Computed values

Measurements on CaF2 (Fm-3m) find an ionisation energy of 11.96 eV (printed as work function, Fermi energy plus half the gap).
Q: What does HSE06@PBE give for α-CaF₂ (111) (film 9.6 angstroms in thickness)?
A: The ionization energy is 9.84 eV.

Q: What does LDA give for a neutral missing In atom (4-fold site) in brownmillerite Ba₂In₂O₅ (36-atom supercell) (remark: doubtful: the moment doesn't fit the electron count, so bands are partly filled on this k-mesh)?
A: The net spin moment of the cell is 2.852 μB and the largest spin moment on one atom is 0.611 μB.

Task: estimate the LDA result for a two-dimensional (2D) nanosheet of Ge₂SSe (space group Pmc2₁) (thickness of 4 layers).
Answer: cleavage energy 0.52 J/m2

Task: estimate the HSE06@PBE result for the (100) surface of HfSnO4 (space group P21/m) (11.3 Å film).
Answer: ionization energy 8.15 eV

Q: What does HSE06@PBE give for ZnSiN₂ (space group P3m1)?
A: The theoretical band gap is 2.09 eV.

Task: estimate the PBE result for Hf₂Zr₂NbN₅ (space group R3m).
Answer: density of states within about 0.4 eV of the Fermi level 0.336 states/eV per atom

Task: estimate the PET-MAD-S 1.6 (machine-learned potential) result for a neutral Si vacancy (6-fold site) in Pt2Si3 (space group P63/mmc) (30-atom cell, Si-rich).
Answer: defect formation energy 0.71 eV

Task: estimate the r2SCAN+rVV10 result for a neutral Cs vacancy in CsK3IBr3 (space group Pm-3m) (32-atom cell, from the pure elements) (remark: doubtful: it includes the strain energy of another functional's geometry).
Answer: defect formation energy 5.47 eV